Computed values

Fe3Ru [Imm2] | GGA-PBEsol (remark: doubtful) | energy of mixing from Ru and Fe in the P63/mmc structure 59.06 meV/atom